When matlockite-type SrFCl [P4/nmm] is calculated with WC, the orientationally averaged effective hole mass (harmonic average) is 1.446 m_e. When CuIr [P-6m2, no. 187] (under biaxial strain of +0.75% in the (0001) plane) is calculated with PBEsol, the cell length a is 2.674 Å, the lattice parameter c is 4.250 Å, the density ρ is 16.14 g/cm^3, the nearest-neighbor distance averaged over all atoms is 2.627 Å, the minimum distance from Cu to its nearest neighbors is 2.627 Å and the longest Cu bond length in the first coordination shell is 2.674 Å. We ran PET-OMat-S (machine-learned potential) on Al2Cu [P-3m1] (+1.5% biaxial strain in the (11-20) plane) and found that its min. optical phonon freq. at Γ (imag. as negative) is 20.56 cm-1. When PbGeCSi [P3m1, no. 156] (under biaxial strain of -1.2% in the (0001) plane) is calculated with PW91 (remark: doubtful: it includes the strain energy of another functional's geometry), the energy relative to the unstrained structure is 11.42 meV per atom. When a sheet of tungsten(IV) sulfide (both in-plane lattice constants changed by -1%) is calculated with revPBE (remark: without LO-TO splitting), the highest-frequency Γ mode without LO–TO splitting is 428 cm-1. We ran SevenNet-0+D3(BJ) (machine-learned potential) on ZrHf2Se6 [P-3m1, no. 164] (under biaxial strain of -0.8% in the (0001) plane) (remark: without LO-TO splitting) and found that its highest-frequency Γ mode without LO–TO splitting is 253 cm-1. We ran PBE on alpha-NaH2N [Fddd, no. 70] ([001] axis strained uniaxially by +3%) (remark: doubtful) and found that its orientationally averaged effective hole mass (harmonic average) is 2.886 m_e. When CdNa2Se2O6 [R-3m, no. 166] is calculated with PBE+D3(BJ) (remark: doubtful), the conduction-band effective mass is 2.90 m_e. When YAlO3 [Imma] is calculated with PBEsol, the orientationally averaged effective hole mass (harmonic average) is 0.984 m_e. When ordered Hf0.75Ti0.25O2 [P-4m2, no. 115] (constrained to the Hf3ZrO8 lattice) is calculated with GW (G0W0 from PBE), the calculated VBM–CBM gap is 3.73 eV. We ran PBE on Co3Ir3MoTi [Pm, no. 6] and found that its cell length a is 5.331 Å, its b is 4.263 Å, its lattice parameter c is 5.338 Å, its density ρ is 14.14 g/cm^3, its nearest-neighbor distance averaged over all atoms is 2.589 Å and its conventional-cell β is 119.7 degrees. When NbTi6Sc [P-6m2, no. 187] is calculated with PBE, the density of states within about 0.2 eV of the Fermi energy is 1.144 states/eV per atom. When Ti2HfSiO8 [Pm, no. 6] ([010] axis strained uniaxially by +1.5%) is calculated with PBEsol, the calculated VBM–CBM gap is 1.75 eV. We ran PBE on InGaAsBi [Pmm2, no. 25] (constrained to the InGaAsSb lattice) and found that its nearest-neighbor distance averaged over all atoms is 2.613 Å and its average Bi-site bond length (4 nearest neighbors) is 2.779 Å. We ran PBEsol on PbSiC2 [P-4m2, no. 115] and found that its formation energy from the elements is 0.73 eV per atom. We ran r2SCAN+D3(BJ) on PtTaS4 [P2/m, no. 10] (under 0.5 GPa pressure) and found that its longest Ta bond length in the first coordination shell is 2.475 Å and its volume change is -1.387 %. We ran PET-MAD-S 1.6 (machine-learned potential) on TaSi2C3 [P3m1, no. 156] and found that its min. optical phonon freq. at Γ (imag. as negative) is 72.48 cm-1. We ran PBEsol on dimanganese antimonide [P4/nmm, no. 129] ([001], [110] shear strain component = +2.25%) (remark: not the ground state) and found that its minimum distance from Sb to its nearest neighbors is 2.648 Å and its longest Sb bond length in the first coordination shell is 2.741 Å. When Ni4SiGe3 [Pmn21] (+1% uniaxial strain along [001]) is calculated with PET-OMat-S (machine-learned potential), the energy relative to the unstrained structure is 0.394 meV per atom and the σ_uniaxial (tensile > 0) is 0.967 GPa. Experimentally, FeTe2 (Pnnm) has a formation enthalpy of -17.3 kcal/mol, or -0.25 eV/atom (ε, 298 K). We ran r2SCAN on marcasite FeTe2 [Pnnm] (remark: doubtful: it includes the strain energy of another functional's geometry) and found that its formation energy from the elements is -0.07 eV per atom. We ran AM05 on WC-type niobium(III) nitride and found that its density of states within about 0.2 eV of the Fermi energy is 0.119 states/eV per atom and its ΔE relative to the B1 phase is -174.6 meV per atom. We ran PBEsol on ordered In0.5Ga0.5Sb [Ima2, no. 46] and found that its formation energy from the elements is -0.09 eV per atom. In experiments on Ag (Fm-3m), the bulk modulus is 103.6 GPa (single crystal, from (C11+2C12)/3, ultrasonic). We ran LDA on 2H-metallic silver (initially HCP) and found that its bulk modulus K is 134 GPa. We ran PBE on Tm2Dy2Ni4Sn7 [I4/mmm] and found that its atomic volume is 20.6 Å3/atom. We ran PBE on Ge3C5 [P-43m, no. 215] and found that its min. optical phonon freq. at Γ (imag. as negative) is 221.8 cm-1. We ran rSCAN on NiCoSi4 [I4_1/amd, no. 141] ([110] axis strained uniaxially by +1.6%) and found that its density of states within about 0.4 eV of the Fermi energy is 0.184 states/eV per atom. We ran PBEsol on a sheet of BiSbSe2Te (both in-plane lattice constants changed by +1.5%) and found that its conduction band minimum below the vacuum level is 4.97 eV. When Zn3Se2Te [P-3m1, no. 164] is calculated with r2SCAN, the density of states within about 0.2 eV of the Fermi energy is 0.198 states/eV per atom. We ran r2SCAN on Ti2WHfO8 [Imm2, no. 44] ([010] axis strained uniaxially by -2.4%) and found that its maximum local spin moment is 1.168 Bohr magnetons, its energy relative to the unstrained structure is 7.809 meV per atom and its σ_uniaxial (tensile > 0) is -9.152 GPa. We ran LDA on MgPbSeTe [R3m, no. 160] (remark: without LO-TO splitting) and found that its highest-frequency Γ mode without LO–TO splitting is 299 cm-1. When VNb3Ti2N6 [P3m1, no. 156] (under biaxial strain of +2% in the (0001) plane) is calculated with PBEsol, the density of states within about 0.4 eV of the Fermi energy is 0.541 states/eV per atom, the energy relative to the unstrained structure is 10.45 meV per atom and the mean in-plane stress σ_∥ (positive = tensile) is 8.359 GPa. When beta-YPS ([010], [100] shear strain component = +2.25%) is calculated with PBEsol, the conduction-band effective mass is 0.50 m_e.